{"compound": "gas-phase ion-pair formation e⁻ + ZrCp → Zr⁺ + Cp⁻ + e⁻", "method": "CCSD(T)//ωB97X-D3(BJ)", "remark": "not checked against measurements; a ground state's spin is unsure; an atom's spin-orbit lowering may be too small", "thermochemical threshold Eth(0 K) [eV]": 8.84}
{"compound": "gas-phase dissociative electron attachment e⁻ + Mg(vinyl)Cl → MgCl + C2H3⁻", "method": "r2SCAN-D4//ωB97X-D3(BJ)", "remark": "not checked against measurements", "thermochemical threshold Eth(0 K) [eV]": 2.28}
{"compound": "gas-phase dissociative ionization e⁻ + InMe(AsH3) → In(AsH3) + CH3⁺ + 2 e⁻", "method": "ωB97M-V//ωB97X-D3(BJ)", "remark": "not checked against measurements", "thermochemical threshold Eth(0 K) [eV]": 12.10}
{"compound": "gas-phase dissociative electron attachment e⁻ + SiF(OMe) → Si(OMe)⁻ + F", "method": "B2GP-PLYP-D3(BJ)//ωB97X-D3(BJ)", "remark": "not checked against measurements", "thermochemical threshold Eth(0 K) [eV]": 6.07}